Calculated properties

Q: What does PBE+D3(BJ) give for HfTe2 (space group P-3m1)?
A: The formation energy per atom is -0.82 eV/atom.

Q: What does rVV10 give for MgSn4GeO6 (space group Pmm2, No. 25)?
A: The mean atomic volume is 18.0 Å³ per atom.

Task: estimate the optB86b-vdW result for a nanosheet of Mo2SSe3 (space group P2_1/m, No. 11) (thickness of 2 layers).
Answer: theoretical smallest valence-to-conduction band gap at the same k-point 1.321 eV

Q: What does PBEsol give for the (100) surface of Sr2ZrTiO6 (space group I4/m) (11.2 Å film)?
A: The average nearest-neighbor distance ⟨dNN⟩ is 2.041 Å, the film thickness measured between the outermost atomic centers is 10.39 Å and the shortest interatomic distance is 1.761 Å.